Calculated properties

DFT-r2SCAN run on GeTi2 (211) (#140) finished: surface energy = 2.01 J/m2
DFT-r2SCAN run on BaLaMgO6Ru (110) (#82) (remark: may be polar) finished: surface energy = 1.30 J/m2
DFT-r2SCAN run on Ge6Mg5Pr4 (001) (#36) finished: surface energy = 1.08 J/m2
DFT-r2SCAN run on cementite (triiron carbide), (011) face finished: surface energy = 2.01 J/m2
DFT-PBEsol run on Ni6PbY12 (301) (#204), NM calculation finished: surface energy = 1.33 J/m2
DFT-r2SCAN run on CoLa3Si2 (201) (#62) finished: surface energy = 0.85 J/m2
DFT-r2SCAN run on BaLiN (001) (#131) finished: surface energy = 0.58 J/m2
DFT-r2SCAN run on Zr2TaC2 (C2/c), (11-1) surface finished: surface energy = 2.36 J/m2
DFT-r2SCAN run on O6RhSc3 (21-31) (#148) (remark: may be polar) finished: surface energy = 1.60 J/m2
DFT-r2SCAN run on Ir2LiSi (210) (#225) finished: surface energy = 2.37 J/m2
r2SCAN+rVV10 run on BaBi2O6 (0001) (#162) (remark: perhaps lowered by a distortion) finished: surface energy = 1.59 J/m2
DFT-r2SCAN run on Ag2BaS4Si (001) (#121) finished: surface energy = 0.37 J/m2
DFT-r2SCAN run on CoGa8Sm2 (100) (#123), NM calculation finished: surface energy = 1.03 J/m2
DFT-r2SCAN run on O4Sc2Y (023) (#63) finished: surface energy = 1.26 J/m2
DFT-r2SCAN run on NTi4 (110) (#65) finished: surface energy = 2.19 J/m2
DFT-r2SCAN run on Pt6Si5 (P21/m), (10-1) surface finished: surface energy = 1.67 J/m2